First-principles data

Task: estimate the r²SCAN result for the Al-Mo pair (Al on Cu's site and Mo on Cu's site) in Cu (Fm-3m) (108-site supercell) (remark: not checked against measurements; may not be converged with the k-mesh; only an order of magnitude, with no vibrational entropy).
Answer: log10 of the equilibrium pairing constant (the pairs' concentration over the product of the lone atoms', all per host atom, in dilute solution at 100 °C) 2.5 and log10 of the equilibrium pairing constant (the pairs' concentration over the product of the lone atoms', all per host atom, in dilute solution at 400 °C) 2.1

Q: What does r²SCAN give for the aluminum–carbon pair, where aluminum replaces silicon and carbon is displaced from the center of a vacant nickel site, in orthorhombic NiSi (Pnma) (structure type: MnP, supercell size: 96 sites) (remark: not checked against measurements; may include binding to the vacancy beside C; the interaction reaches far, so further shells and periodic images may matter; only an order of magnitude, with no vibrational entropy)?
A: The log10 of the equilibrium pairing constant (the pairs' concentration over the product of the lone atoms', all per host atom, in dilute solution at 100 °C) is 4.3 and the log10 of the equilibrium pairing constant (the pairs' concentration over the product of the lone atoms', all per host atom, in dilute solution at 400 °C) is 2.7.